Relaxed structures from a DFT study of these cases:
- C on Ga's site with added H near the interface of Al2O3 on cation-terminated In0.5Ga0.5As(001)
- C on Ga's site near the interface of Al2O3 on cation-terminated In0.5Ga0.5As(001)

They can include metastable forms and reference structures, such as a clean host or a free molecule. Learned potentials proposed many of the starting structures, and made any amorphous part.

A periodic cell (Al58As48CGa27H3In28O98, charge -1, net moment 1 μB), relaxed in r2SCAN:
263
Lattice="11.849 0 0 0 11.7451 0 0.4268 0.5867 31.418" pbc="T T T"
In 6.523 5.627 0.028
In 0.451 0.128 0.062
Ga 9.094 3.137 0.105
O 7.877 10.604 0.121
Ga 2.659 3.312 0.25
In 11.425 6.598 0.271
In 6.13 0.062 0.458
Ga 8.965 9.275 0.846
Ga 2.897 9.18 0.86
As 4.382 4.73 1.522
As 7.65 1.804 1.666
As 10.258 4.703 1.669
As 1.675 1.664 1.83
As 1.545 7.463 1.826
As 7.531 7.463 1.752
As 10.547 10.764 1.888
As 4.426 10.62 2.014
In 11.887 3.195 3.146
In 5.915 3.251 3.093
Ga 9.018 0.338 3.238
Ga 3.096 6.065 3.199
Ga 8.876 6.059 3.254
In 5.992 8.943 3.304
In 0.068 9.091 3.332
Ga 2.996 0.329 3.403
As 1.69 4.607 4.646
As 7.638 10.505 4.644
As 4.452 1.772 4.728
As 10.308 1.797 4.733
As 7.517 4.606 4.702
As 10.292 7.538 4.691
As 4.335 7.558 4.746
As 1.68 10.52 4.801
In 6.027 0.211 6.146
In 11.929 6.074 6.139
In 11.881 0.262 6.205
Ga 3.026 3.177 6.187
Ga 8.907 3.181 6.196
In 5.97 6.097 6.204
Ga 3.017 9.043 6.242
Ga 8.947 9.021 6.168
As 10.317 4.612 7.628
As 1.64 7.549 7.645
As 4.416 10.517 7.642
As 10.288 10.494 7.643
As 1.66 1.714 7.667
As 7.574 1.689 7.659
As 4.386 4.615 7.668
As 7.584 7.56 7.664
Ga 3.039 0.227 9.118
Ga 8.926 0.213 9.135
Ga 8.959 6.043 9.121
Ga 3.008 6.079 9.102
In 5.981 9.043 9.135
In 11.869 9 9.117
In 11.852 3.122 9.161
In 5.988 3.154 9.163
As 1.631 10.496 10.527
As 10.295 1.616 10.649
As 4.409 1.669 10.627
As 1.625 4.629 10.561
As 4.388 7.519 10.552
As 10.318 7.481 10.591
As 7.597 10.474 10.607
As 7.641 4.557 10.651
Ga 2.944 8.966 11.942
Ga 2.964 3.15 12.009
In 6.055 6.113 12.034
In 11.908 6.038 12.124
Ga 9.022 8.999 12.053
In 11.834 11.789 12.118
In 6.033 11.941 12.121
Ga 8.965 3.043 12.219
As 1.564 1.706 13.446
As 4.341 4.693 13.395
As 4.296 10.436 13.35
As 1.607 7.615 13.548
As 10.347 4.548 13.639
As 7.616 7.561 13.563
As 10.109 10.512 13.573
As 7.429 1.716 13.799
Ga 2.984 11.954 14.757
Ga 3.113 6.2 14.89
In 11.62 8.941 14.943
In 5.966 9.158 14.864
In 5.781 3.323 15.031
Ga 8.957 6.035 15.065
H 9.152 0.576 15.234
In 11.982 3.127 15.159
C 8.143 0.89 15.518
As 1.476 10.604 16.145
As 4.446 1.431 16.288
As 1.974 4.607 16.344
As 7.358 10.941 16.26
As 4.472 7.646 16.427
As 7.605 4.503 16.535
As 10.282 7.438 16.681
Ga 8.499 2.092 17.163
As 10.904 1.96 17.288
Ga 8.779 9.288 17.445
Ga 2.751 9.053 17.488
Ga 3.163 2.887 17.636
In 6.447 6.511 17.755
In 0.459 5.955 17.939
H 11.117 3.186 18.144
O 1.492 7.854 18.206
O 7.331 8.316 18.272
In 5.948 12.072 18.265
In 1.068 11.869 18.398
O 1.812 2.087 18.699
O 7.778 1.42 18.793
O 4.428 3.364 18.939
O 2.707 10.244 19.009
O 8.717 10.24 19.153
O 3.504 6.085 19.514
O 4.315 0.733 19.639
Al 1.009 8.47 19.74
Al 7.189 9.358 19.711
O 5.642 10.223 19.693
O 0.819 4.712 19.751
Al 4.691 4.882 19.759
O 6.179 5.887 19.773
O 11.298 9.277 19.793
Al 1.243 3.03 20.073
Al 10.192 10.719 20.124
Al 3.982 10.805 20.14
O 11.808 11.661 20.133
Al 8.072 1.513 20.614
Al 4.441 2.304 20.565
O 11.97 7.163 20.687
O 6.348 2.236 20.844
O 11.552 2.546 20.787
O 2.386 8.416 20.892
O 9.651 0.585 21.041
Al 3.231 6.898 20.978
O 2.683 3.015 21.109
Al 0.584 5.599 21.232
O 7.256 8.275 21.158
Al 6.284 6.763 21.339
O 8.647 3.163 21.363
O 4.867 4.085 21.358
Al 10.94 8.48 21.443
O 9.581 9.746 21.536
Al 11.498 0.899 21.645
Al 6.8 3.735 21.838
O 3.228 10.703 21.821
O 7.418 11.954 21.839
Al 10.366 3.345 21.872
O 2.246 5.747 21.984
O 4.657 7.016 22.001
O 11.02 4.994 22.147
O 4.386 1.286 22.175
O 7.034 5.485 22.321
O 1.316 1.007 22.4
Al 3.159 4.154 22.431
Al 2.193 9.332 22.434
Al 6.081 1.137 22.544
O 9.863 7.477 22.473
Al 8.453 8.654 22.52
O 0.369 9.19 22.497
Al 9.03 11.499 22.745
Al 2.949 0.465 22.811
O 10.901 11.546 23.072
O 11.063 2.409 23.219
O 6.629 2.748 23.294
Al 10.339 6.077 23.426
O 1.65 3.834 23.586
O 2.897 8.162 23.609
O 4.224 4.821 23.689
O 8.522 10.033 23.717
Al 1.1 2.145 23.785
Al 3.833 6.625 23.784
O 7.589 7.732 23.831
Al 11.861 10.327 23.84
O 8.885 1.207 23.891
Al 7.387 6.007 23.999
O 1.825 10.395 24.091
O 9.036 5.206 24.205
O 6.229 0.507 24.329
O 2.854 1.385 24.35
O 11.787 6.424 24.403
Al 7.393 1.82 24.554
Al 1.217 5.168 24.721
Al 10.358 1.697 24.84
O 5.255 6.849 24.79
Al 2.421 9.028 25.087
Al 8.169 8.978 25.117
O 12.136 1.493 25.207
Al 5.092 4.781 25.245
O 6.865 4.857 25.226
O 11.04 9.597 25.218
O 2.662 5.991 25.25
O 6.356 9.586 25.409
O 9.476 7.605 25.551
Al 8.589 4.169 25.691
Al 11.418 7.817 25.691
O 10.274 3.378 25.759
Al 6.106 11.286 25.814
Al 3.742 1.546 25.874
Al 5.399 8.205 25.924
O 7.861 2.555 26.034
O 4.673 3.115 25.951
O 9.776 0.527 26.236
O 1.261 8.35 26.2
O 3.734 8.819 26.224
O 1.06 4.348 26.295
O 4.608 11.87 26.507
O 8.608 9.734 26.705
Al 10.3 10.54 26.686
Al 0.776 1.081 26.818
O 4.562 5.416 26.928
Al 2.651 5.148 27.013
O 11.162 6.6 27.03
Al 9.397 6.682 27.049
O 12.119 11.21 27.048
O 2.427 1.537 27.106
Al 11.447 3.689 27.071
O 6.595 7.515 27.095
O 8.765 5.062 27.242
O 6.974 12.085 27.185
Al 8.49 1.303 27.333
Al 2.616 8.139 27.592
Al 4.888 3.707 27.724
O 11.577 2.092 27.85
O 1.94 6.491 27.976
Al 7.65 8.866 28.041
Al 5.626 6.37 28.141
O 3.131 3.848 28.2
O 10.844 9.473 28.197
Al 5.444 12.142 28.337
O 4.938 2.128 28.446
Al 12.128 6.232 28.431
O 4.187 7.609 28.401
O 8.837 2.685 28.509
O 6.306 4.645 28.465
O 8.882 7.483 28.467
O 6.081 9.743 28.461
Al 12.228 10.447 28.606
Al 3.105 1.991 28.748
Al 8.048 4.238 28.709
O 11.77 4.519 28.671
O 1.975 9.562 28.682
O 9.255 12.066 28.79
O 3.738 11.931 29.129
Al 10.57 1.438 29.204
Al 5.208 8.597 29.442
Al 10.014 8.495 29.455
O 8.465 9.529 29.516
O 11.453 7.203 29.668
O 11.755 11.795 29.708
O 6.189 7.136 29.761
Al 3.041 10.51 29.76
Al 8.091 11.187 29.776
O 6.541 12.069 29.819
O 1.73 2.15 29.897
Al 0.647 3.553 30.009
O 8.342 4.753 30.429
O 10.899 2.693 30.553
O 4.184 9.409 30.588
H 4.115 3.243 30.688
O 1.494 4.662 31.065
O 10.456 8.808 31.182
O 2.142 10.804 31.24

A periodic cell (Al58As48CGa27H3In28O98, charge -1, net moment 1 μB), relaxed in r2SCAN:
263
Lattice="11.849 0 0 0 11.7451 0 0.4268 0.5867 31.418" pbc="T T T"
In 6.545 5.628 0.028
In 0.462 0.122 0.06
Ga 9.11 3.141 0.099
O 7.889 10.607 0.121
Ga 2.67 3.316 0.243
In 11.443 6.615 0.273
In 6.146 0.078 0.445
Ga 8.988 9.29 0.846
Ga 2.922 9.193 0.868
As 4.395 4.752 1.516
As 7.656 1.83 1.655
As 10.268 4.723 1.661
As 7.549 7.482 1.746
As 1.687 1.678 1.827
As 1.561 7.485 1.828
As 10.557 10.794 1.89
As 4.441 10.653 2.007
In 0.062 3.234 3.127
In 5.936 3.288 3.09
Ga 9.028 0.39 3.224
Ga 3.122 6.102 3.19
Ga 8.9 6.092 3.249
In 6.019 8.984 3.287
In 0.098 9.13 3.323
Ga 3.02 0.367 3.399
As 1.703 4.657 4.628
As 7.649 10.571 4.621
As 4.472 1.817 4.724
As 10.314 1.864 4.715
As 7.536 4.652 4.701
As 4.351 7.614 4.73
As 10.313 7.589 4.678
As 1.703 10.565 4.797
In 6.049 0.267 6.147
In 0.112 6.14 6.125
Ga 8.978 9.109 6.126
In 11.889 0.325 6.162
Ga 3.045 3.24 6.16
Ga 8.937 3.256 6.204
In 5.994 6.167 6.183
Ga 3.049 9.102 6.24
As 1.654 1.784 7.611
As 4.393 4.695 7.632
As 10.337 4.725 7.634
As 1.665 7.618 7.644
As 7.596 7.689 7.605
As 10.33 10.552 7.623
As 7.615 1.737 7.652
As 4.435 10.579 7.653
Ga 3.009 0.304 9.069
Ga 8.982 0.261 9.122
In 6.007 3.232 9.096
In 11.897 3.214 9.126
Ga 3.04 6.157 9.095
Ga 8.987 6.252 9.069
In 11.913 9.083 9.122
In 6.025 9.123 9.155
As 4.366 1.769 10.506
As 7.619 4.779 10.474
As 10.305 1.738 10.601
As 1.643 4.73 10.551
As 4.415 7.601 10.561
As 10.333 7.654 10.649
As 1.654 10.574 10.561
As 7.626 10.578 10.634
In 6.021 0.412 12.008
Ga 3.035 3.264 11.96
Ga 8.864 3.272 11.973
In 6.059 6.173 12.049
Ga 3.032 9.073 11.985
In 11.9 0.259 12.095
In 11.919 6.132 12.118
Ga 8.953 9.107 12.165
As 1.709 1.782 13.416
As 7.556 1.897 13.424
As 4.413 4.701 13.44
As 4.486 10.493 13.352
As 10.349 4.572 13.534
As 1.683 7.643 13.537
As 7.672 7.543 13.609
As 10.428 10.474 13.723
H 8.967 0.609 14.444
Ga 3.126 11.99 14.7
In 5.951 3.219 14.929
Ga 3.105 6.157 14.895
In 11.885 3.012 15.03
In 6.17 9.243 14.953
Ga 9.041 5.99 15.078
C 9.484 11.615 15.075
In 11.889 8.877 15.181
As 1.718 10.635 16.194
As 7.941 10.887 16.163
As 4.532 1.45 16.267
As 1.824 4.559 16.321
As 10.431 1.144 16.384
As 4.553 7.615 16.375
As 7.662 4.471 16.518
As 10.385 7.343 16.734
Ga 2.901 9.003 17.516
Ga 3.106 2.833 17.594
Ga 8.815 9.116 17.55
Ga 8.972 2.61 17.807
In 6.452 6.422 17.761
In 0.577 6.015 18.054
In 0.619 12.047 18.103
O 1.531 7.871 18.165
In 6.09 0.377 18.291
O 7.342 8.208 18.322
O 1.608 2.125 18.554
H 10.085 3.421 18.552
O 7.948 1.528 18.92
O 4.351 3.299 18.924
O 2.641 9.987 19.135
O 8.695 10.148 19.195
O 3.435 6.016 19.507
O 4.255 0.653 19.634
O 0.742 4.687 19.723
Al 1.215 8.706 19.676
Al 7.137 9.28 19.747
Al 4.628 4.812 19.755
O 6.122 5.81 19.773
O 11.403 9.331 19.796
O 5.563 10.039 19.803
Al 1.168 2.997 20.029
O 11.69 11.756 19.993
Al 3.947 10.723 20.148
Al 10.174 10.678 20.134
Al 4.381 2.217 20.554
O 11.996 7.141 20.562
Al 8.071 1.493 20.721
O 11.507 2.533 20.806
O 6.309 2.182 20.863
Al 3.199 6.819 20.991
O 2.384 8.329 20.984
O 9.628 0.53 21.123
O 2.616 2.962 21.056
Al 0.546 5.597 21.208
O 7.274 8.181 21.176
Al 6.26 6.701 21.339
O 4.803 4.016 21.353
Al 11.008 8.424 21.385
O 8.614 3.134 21.452
O 9.623 9.658 21.515
Al 11.462 0.873 21.632
O 3.195 10.651 21.845
Al 10.342 3.329 21.911
Al 6.741 3.684 21.865
O 7.394 11.922 21.892
O 2.203 5.671 21.978
O 4.631 6.93 22.004
O 4.337 1.252 22.186
O 11.019 4.97 22.159
O 6.991 5.427 22.335
O 1.28 0.957 22.393
Al 3.121 4.083 22.417
O 9.916 7.427 22.46
Al 8.5 8.584 22.507
O 0.381 9.131 22.512
Al 2.203 9.268 22.485
Al 6.03 1.088 22.567
Al 9.023 11.469 22.787
Al 2.91 12.152 22.813
O 10.901 11.499 23.085
O 11.041 2.376 23.243
O 6.574 2.698 23.321
Al 10.339 6.045 23.448
O 1.644 3.769 23.597
O 4.2 4.757 23.685
O 2.914 8.107 23.656
O 8.542 9.975 23.707
Al 1.071 2.09 23.788
Al 3.838 6.564 23.787
O 7.619 7.679 23.831
Al 11.854 10.268 23.844
O 8.864 1.168 23.927
Al 7.365 5.963 24.005
O 1.818 10.337 24.122
O 9.026 5.167 24.21
O 6.198 0.462 24.352
O 2.825 1.317 24.359
O 11.791 6.375 24.427
Al 7.362 1.779 24.574
Al 1.218 5.113 24.724
O 5.274 6.792 24.775
Al 10.343 1.663 24.864
Al 8.179 8.931 25.111
Al 2.425 8.98 25.12
O 12.119 1.457 25.223
Al 5.08 4.712 25.239
O 6.854 4.8 25.228
O 11.042 9.551 25.235
O 2.665 5.934 25.26
O 6.358 9.536 25.403
O 9.485 7.561 25.558
Al 8.577 4.131 25.697
Al 11.424 7.771 25.705
O 10.261 3.342 25.778
Al 6.096 11.231 25.829
Al 3.727 1.49 25.873
Al 5.404 8.15 25.912
O 4.662 3.058 25.957
O 7.849 2.516 26.051
O 1.263 8.304 26.231
O 1.055 4.304 26.304
O 3.744 8.758 26.25
O 9.772 12.233 26.255
O 4.598 11.82 26.525
O 8.604 9.691 26.705
Al 10.3 10.5 26.693
Al 0.768 1.046 26.829
O 4.563 5.371 26.927
Al 2.646 5.105 27.017
O 11.159 6.56 27.048
O 2.421 1.497 27.114
Al 11.442 3.656 27.081
Al 9.395 6.645 27.058
O 6.585 7.473 27.101
O 12.12 11.173 27.059
O 8.752 5.03 27.247
O 6.969 12.042 27.191
Al 8.482 1.266 27.343
Al 2.616 8.091 27.618
Al 4.886 3.667 27.727
O 11.575 2.062 27.864
O 1.939 6.443 27.992
Al 7.642 8.829 28.042
Al 5.619 6.331 28.149
O 3.129 3.809 28.205
O 10.836 9.448 28.209
Al 5.436 12.104 28.339
Al 12.125 6.199 28.447
O 4.178 7.557 28.438
O 4.938 2.092 28.457
O 8.834 2.652 28.527
O 6.299 4.609 28.48
O 8.88 7.454 28.472
O 6.072 9.71 28.457
Al 12.222 10.418 28.62
Al 3.104 1.955 28.748
Al 8.043 4.209 28.715
O 11.762 4.487 28.681
O 1.969 9.524 28.703
O 9.251 12.036 28.801
O 3.731 11.9 29.134
Al 10.561 1.414 29.214
Al 5.208 8.567 29.449
Al 10.007 8.471 29.46
O 8.451 9.494 29.526
O 11.447 7.179 29.678
O 11.754 11.773 29.718
O 6.204 7.116 29.761
Al 3.037 10.48 29.766
Al 8.086 11.156 29.778
O 6.535 12.034 29.82
O 1.74 2.129 29.91
Al 0.653 3.531 30.013
O 8.35 4.745 30.427
O 10.904 2.675 30.564
O 4.192 9.391 30.597
H 4.139 3.257 30.691
O 1.499 4.652 31.058
O 10.475 8.82 31.178
O 2.151 10.796 31.25

A periodic cell (Al58As48CGa27H3In28O98, charge -2), relaxed in r2SCAN:
263
Lattice="11.849 0 0 0 11.7451 0 0.4268 0.5867 31.418" pbc="T T T"
In 6.535 5.61 0.024
In 0.463 0.114 0.062
Ga 9.106 3.125 0.101
O 7.862 10.577 0.13
Ga 2.67 3.298 0.246
In 11.433 6.591 0.274
In 6.128 0.056 0.455
Ga 8.966 9.261 0.848
Ga 2.912 9.17 0.864
As 4.387 4.731 1.513
As 7.653 1.8 1.65
As 10.262 4.699 1.664
As 7.531 7.455 1.748
As 1.68 1.66 1.829
As 1.55 7.461 1.822
As 10.545 10.765 1.875
As 4.428 10.622 2.014
In 0.049 3.204 3.136
In 5.923 3.25 3.076
Ga 9.017 0.343 3.222
Ga 3.101 6.068 3.187
Ga 8.882 6.059 3.246
In 6 8.947 3.295
In 0.073 9.099 3.315
Ga 3.001 0.335 3.399
As 1.694 4.623 4.634
As 7.639 10.52 4.626
As 4.462 1.781 4.712
As 10.305 1.812 4.708
As 7.52 4.608 4.684
As 10.296 7.549 4.67
As 4.33 7.571 4.727
As 1.677 10.53 4.785
In 6.024 0.215 6.135
In 0.088 6.103 6.127
Ga 8.95 9.036 6.14
In 11.879 0.285 6.174
Ga 3.042 3.198 6.162
Ga 8.918 3.199 6.183
In 5.966 6.102 6.172
Ga 3.013 9.057 6.226
As 1.666 1.738 7.614
As 7.573 1.708 7.629
As 4.381 4.645 7.65
As 10.324 4.646 7.607
As 1.642 7.578 7.641
As 7.581 7.573 7.612
As 4.403 10.527 7.624
As 10.301 10.506 7.606
Ga 3.012 0.25 9.086
Ga 8.936 0.224 9.078
In 5.993 3.182 9.134
In 11.921 3.193 9.114
Ga 3.013 6.112 9.105
Ga 8.951 6.083 9.089
In 5.953 9.01 9.089
In 11.882 9.047 9.116
As 10.324 1.68 10.521
As 1.636 10.535 10.545
As 7.556 10.488 10.505
As 4.354 1.729 10.556
As 7.617 4.623 10.604
As 1.644 4.691 10.58
As 4.386 7.531 10.575
As 10.315 7.523 10.56
Ga 3.01 3.224 12.043
Ga 2.961 9.004 11.979
Ga 8.876 8.959 11.954
In 5.943 11.95 11.969
In 11.88 0.236 12.065
Ga 8.996 3.096 12.066
In 6.009 6.089 12.095
In 11.894 6.096 12.135
As 4.333 10.465 13.369
As 10.126 10.494 13.385
As 7.679 1.474 13.459
As 1.56 1.838 13.464
As 4.459 4.576 13.542
As 10.339 4.569 13.587
As 7.587 7.586 13.554
As 1.594 7.665 13.557
C 8.816 11.719 14.33
Ga 3.002 0.304 14.702
H 9.53 0.602 14.871
Ga 3.091 6.164 14.921
Ga 8.98 6.075 15.037
In 6.077 9.287 14.953
In 6.072 3.023 15.07
In 11.702 9.081 15.071
In 11.93 3.206 15.246
As 7.764 11.058 15.973
As 1.535 10.759 16.2
As 4.47 1.377 16.311
As 4.5 7.678 16.34
As 7.674 4.569 16.53
As 1.853 4.733 16.477
As 10.393 1.687 16.682
As 10.326 7.469 16.664
Ga 2.846 9.115 17.392
Ga 8.738 9.273 17.413
Ga 3.141 2.891 17.608
In 6.41 6.516 17.728
In 0.427 0.597 18.064
O 1.528 7.992 18.146
Ga 9.122 3.068 18.18
In 0.477 6.179 18.231
O 7.312 8.311 18.246
In 6.243 0.42 18.332
O 1.728 2.155 18.63
O 4.406 3.329 18.935
O 8.092 1.753 19.005
H 9.674 4.2 19.105
O 2.734 10.064 19.078
O 8.733 10.2 19.121
O 3.445 6.037 19.505
Al 1.335 8.968 19.585
O 4.308 0.685 19.672
O 6.133 5.869 19.748
Al 7.162 9.313 19.725
O 0.795 4.672 19.763
Al 4.655 4.849 19.756
O 11.477 9.34 19.802
O 5.572 9.989 19.908
O 11.727 11.749 20.003
Al 1.218 3.005 20.074
Al 10.21 10.674 20.109
Al 4.009 10.765 20.151
O 11.86 7.02 20.493
Al 4.416 2.241 20.561
Al 8.11 1.537 20.765
O 11.529 2.531 20.822
O 6.332 2.208 20.915
O 2.314 8.351 20.948
Al 3.181 6.859 20.968
O 9.651 0.53 21.147
O 2.658 2.974 21.103
O 7.324 8.182 21.144
Al 0.546 5.569 21.235
Al 6.269 6.738 21.32
Al 11.037 8.385 21.331
O 4.832 4.059 21.359
O 9.645 9.619 21.449
Al 11.485 0.858 21.622
O 8.631 3.147 21.559
O 3.182 10.661 21.835
Al 10.368 3.326 21.942
Al 6.756 3.712 21.902
O 7.422 11.958 21.926
O 2.212 5.709 21.996
O 4.627 6.968 21.982
O 4.355 1.268 22.214
O 11.048 4.949 22.224
O 6.991 5.464 22.339
O 1.292 0.97 22.4
Al 3.146 4.113 22.421
O 9.941 7.429 22.476
Al 8.536 8.586 22.478
O 0.371 9.094 22.516
Al 2.188 9.278 22.472
Al 6.047 1.12 22.577
Al 9.04 11.503 22.8
Al 2.924 12.167 22.802
O 10.917 11.496 23.092
O 11.066 2.38 23.273
O 6.572 2.73 23.364
Al 10.35 6.053 23.464
O 1.669 3.779 23.61
O 2.917 8.117 23.638
O 4.219 4.783 23.688
O 8.585 9.983 23.683
Al 1.083 2.099 23.795
Al 3.86 6.588 23.757
O 7.634 7.706 23.822
Al 11.844 10.241 23.832
O 8.883 1.183 23.96
Al 7.369 5.993 24.008
O 1.802 10.328 24.117
O 9.027 5.189 24.23
O 6.215 0.481 24.37
O 2.831 1.306 24.37
O 11.803 6.384 24.447
Al 7.374 1.797 24.591
Al 1.235 5.125 24.726
O 5.289 6.818 24.761
Al 10.365 1.681 24.881
Al 8.203 8.948 25.091
Al 2.428 8.979 25.107
O 12.139 1.483 25.247
Al 5.087 4.725 25.239
O 6.859 4.827 25.239
O 11.049 9.553 25.248
O 2.68 5.946 25.268
O 6.378 9.555 25.402
O 9.494 7.57 25.562
Al 8.579 4.149 25.701
Al 11.434 7.774 25.709
O 10.265 3.356 25.795
Al 6.113 11.245 25.836
Al 3.738 1.494 25.874
Al 5.417 8.17 25.901
O 4.665 3.07 25.96
O 7.852 2.534 26.073
O 1.275 8.309 26.234
O 3.753 8.772 26.237
O 9.791 0.502 26.278
O 1.068 4.318 26.312
O 4.614 11.83 26.54
O 8.618 9.704 26.697
Al 10.314 10.508 26.694
Al 0.786 1.052 26.841
O 4.575 5.382 26.927
Al 2.658 5.118 27.016
O 2.439 1.504 27.126
Al 11.457 3.661 27.084
O 11.166 6.569 27.056
Al 9.402 6.652 27.057
O 6.592 7.487 27.098
O 12.135 11.179 27.064
O 6.983 12.051 27.206
O 8.757 5.04 27.256
Al 8.494 1.278 27.354
Al 2.627 8.1 27.607
Al 4.896 3.677 27.727
O 11.593 2.07 27.878
O 1.951 6.453 27.998
Al 7.654 8.841 28.031
Al 5.629 6.341 28.142
O 3.141 3.822 28.212
O 10.847 9.454 28.214
Al 5.444 12.116 28.341
Al 12.138 6.203 28.447
O 4.188 7.57 28.429
O 4.95 2.104 28.463
O 8.851 2.661 28.538
O 6.307 4.617 28.483
O 8.885 7.461 28.47
O 6.085 9.719 28.462
Al 12.236 10.42 28.62
Al 8.051 4.214 28.716
O 11.771 4.493 28.687
O 1.983 9.531 28.7
Al 3.117 1.969 28.757
O 9.252 12.046 28.822
O 3.743 11.911 29.147
Al 10.569 1.418 29.218
Al 5.217 8.572 29.445
Al 10.012 8.473 29.458
O 8.462 9.502 29.517
O 11.458 7.183 29.678
O 11.762 11.773 29.719
O 6.205 7.116 29.761
Al 3.049 10.485 29.766
Al 8.082 11.157 29.782
O 6.535 12.04 29.827
O 1.747 2.131 29.914
Al 0.657 3.529 30.015
O 8.352 4.741 30.432
O 10.912 2.67 30.571
O 4.199 9.391 30.595
H 4.135 3.226 30.698
O 1.502 4.645 31.067
O 10.457 8.793 31.186
O 2.151 10.787 31.248
